Q: What does DFT-HSE06 give for anhydrous lithium hydroxide (LiOH) (space group I41/acd)?
A: The calculated band gap is 6.60 eV.